orthorhombic Li2SnO3 [Cmmm, no. 65] by optB86b-vdW → formation enthalpy -2.1 eV atom⁻¹
MgTiPt6 [P4/mmm] by DFT-LDA → formation enthalpy -0.8 eV atom⁻¹
Mo3WTe8 [P-6m2] by DFT-LDA (remark: doubtful: it includes the strain energy of another functional's geometry) → formation enthalpy -0.2 eV atom⁻¹
PbSn2ZnSe4 [Cm] by r2SCAN+rVV10+SOC → formation enthalpy -0.5 eV atom⁻¹
Sr2Zn2In2Cd3Ga [C2] by r2SCAN meta-GGA → formation enthalpy -0.3 eV atom⁻¹
tetragonal AsTaO4 [I41/a, no. 88] by HSE06 hybrid DFT → formation enthalpy -1.8 eV atom⁻¹
cubic HgMg3Te4 [P-43m, no. 215] by DFT (PBEsol) → formation enthalpy -0.6 eV atom⁻¹
monoclinic SrPd2Sn2 [C2/m, no. 12] by r2SCAN meta-GGA → formation enthalpy -0.7 eV atom⁻¹